Computed values

- SrNiSnGe2 in No. 107: PET-OMat-S (machine-learned potential) VRH shear modulus G 29.05 GPa, E_Hill 76.05 GPa, elastic constant C11 98.52 GPa, elastic constant C12 53.90 GPa, elastic constant C13 45.11 GPa, elastic constant C33 111.5 GPa
- AgAuIn2 in No. 26, superlattice with a 1 + 1 repeat: LDA computed energy band gap 0.00 eV
- Zn2HfSnO6 in No. 146, superlattice with a 2 + 2 repeat: r2SCAN ΔE_f -2.37 eV/atom
- ZrTiGe2O8 in P2/c, 2 + 2 superlattice: HSE06 mass per unit volume 5.165 g/cm³, average distance from each atom to its closest neighbor 1.782 angstrom, unit-cell edge length a 5.519 angstrom, length of lattice vector b 9.212 angstrom, unit-cell parameter c 5.600 angstrom, conventional unit cell angle β 111.3 deg
- Y2Ir2Zn in No. 71: r2SCAN ΔE_f -0.88 eV/atom
- trigonal BaSi2 in P-3m1: WC electronic DOS in a window of about ±0.4 eV centered on the Fermi energy 0.338 states/eV per atom
- Hf2Sn2S7Te in No. 8: r2SCAN+D3(BJ) electronic DOS in a window of about ±0.4 eV centered on the Fermi energy 0.101 states/eV per atom
- Cu3FeSe2S2 in No. 111, superlattice with a 2 + 2 repeat: r2SCAN computed energy band gap 0.00 eV